DFT results

trigonal Ir$_2$RaO$_6$ in P$\bar{3}$1m, No. 162; r²SCAN; formation energy: -1.39 eV/atom
triclinic Mo$_6$BiY$_{35}$O$_{72}$ in P1, No. 1; r²SCAN; formation energy: -3.50 eV/atom
orthorhombic CuPt$_2$Ti in Pmmn, No. 59; r²SCAN; formation energy: -0.81 eV/atom
orthorhombic GaLaBaO$_4$ in P2$_1$2$_1$2$_1$, No. 19; r²SCAN; formation energy: -2.99 eV/atom
Mg8NiAl15O32 in R-3m; r²SCAN; formation energy: -3.15 eV/atom
orthorhombic GaNb$_6$C$_4$ in Cmcm, No. 63; r²SCAN; formation energy: -0.64 eV/atom
Mn in I-43m; r²SCAN; formation energy: 0.12 eV/atom [expt.: Mn (β, P4332): formation enthalpy 2 kJ/mol (298 K)]
tetragonal Ta$_8$Rh$_7$GaSr$_{16}$O$_{48}$ in I4/m, No. 87; r2SCANh; formation energy: -2.81 eV/atom
TlPb2Se3 in Immm; r2SCAN+rVV10; formation energy: -0.54 eV/atom
Mg2GaSbN4 in Pc; r²SCAN; formation energy: -0.58 eV/atom
tetragonal Pb$_5$Te$_4$Se in I4/mmm, No. 139; r2SCAN+rVV10; formation energy: -0.51 eV/atom
monoclinic Zr$_7$ScN$_8$ in C2/m, No. 12; r2SCAN+rVV10; formation energy: -2.06 eV/atom
tetragonal FeNi$_4$S$_4$ in P4mm, No. 99; r²SCAN; formation energy: -0.32 eV/atom
monoclinic Ba$_5$Ru$_2$O$_{11}$ in C2/c, No. 15; r²SCAN; formation energy: -2.27 eV/atom
monoclinic NbTaO$_4$ in C2/m, No. 12; r²SCAN; formation energy: -2.83 eV/atom
monoclinic dipotassium tetrathionate in Cc, No. 9; r2SCAN+rVV10; formation energy: -1.50 eV/atom [expt.: formation enthalpy -1766 kJ/mol for K2S4O6 (monoclinic)]
tetragonal VNb$_9$O$_{25}$ in I$\bar{4}$, No. 82; r2SCAN+rVV10; formation energy: -2.89 eV/atom
tetragonal Cd$_5$OS$_4$ in I$\bar{4}$m2, No. 119; r2SCAN+rVV10; formation energy: -0.84 eV/atom
rhombohedral YCrB$_2$O$_6$ in R$\bar{3}$, No. 148; r2SCAN+U; formation energy: -2.99 eV/atom
tetragonal Ti$_3$Sr$_4$O$_{10}$ in I4/mmm, No. 139; r2SCAN+rVV10; formation energy: -3.48 eV/atom
tetragonal Y$_4$GeS$_3$ in I4/mmm, No. 139; r2SCAN+rVV10; formation energy: -2.07 eV/atom
orthorhombic MgLiAsO$_4$ in Pnma, No. 62; r2SCAN+rVV10; formation energy: -2.23 eV/atom
Cd2GeS4 in I-42m; HSE06+D3; formation energy: -0.60 eV/atom
monoclinic Al$_2$Ge$_2$O$_7$ in C2/c, No. 15; PBEsol; formation energy: -2.31 eV/atom
Li2Mg2Cu in R-3m; r²SCAN; formation energy: -0.06 eV/atom
orthorhombic europium(II) orthosilicate; r²SCAN; formation energy: -3.22 eV/atom
ScTi2O5 in Cc; r2SCAN+U; formation energy: -3.45 eV/atom
Lu7BiTa8O32 in C2; r2SCANh; formation energy: -3.40 eV/atom
hexagonal Ga$_3$InSe$_4$ in P6$_3$mc, No. 186; r2SCAN+rVV10; formation energy: -0.65 eV/atom
Ca3Ni2Sn7 in Cmmm; r²SCAN; formation energy: -0.44 eV/atom
orthorhombic Bi$_3$NaO$_4$Br$_2$ in Amm2, No. 38; r²SCAN; formation energy: -1.43 eV/atom
monoclinic Sc$_3$Te$_2$S$_2$ in C2/m, No. 12; r2SCAN+rVV10; formation energy: -1.81 eV/atom